DFT results

crystal	symmetry	functional	remark	result
barium cobalt fluoride BaCoF4	I4/mcm	r2SCAN+U	-	calculated least direct gap 3.77 eV
AgRhS2	P3m1	HSE	-	calculated least direct gap 1.84 eV; calculated band gap with spin-orbit coupling 1.50 eV
Pb2US4I	C2/m	r2SCAN+rVV10	-	calculated least direct gap 0.87 eV; calculated band gap with spin-orbit coupling 0.60 eV
BaNd2Sc2O7	P42/mnm	HSE	4f levels left out	calculated least direct gap 5.28 eV
Y2CuO4	Cmce	r²SCAN	-	calculated least direct gap 1.25 eV
LiAlSi4O10	P2/c	HSE	-	calculated least direct gap 7.33 eV; calculated band gap with spin-orbit coupling 7.25 eV
Hg3H2As2O8	C2/c	r2SCAN+rVV10	-	calculated least direct gap 2.87 eV; calculated band gap with spin-orbit coupling 2.68 eV
lanthanum zinc chloride LaZnCl5	C2/c	HSE	-	calculated least direct gap 6.04 eV; calculated band gap with spin-orbit coupling 5.88 eV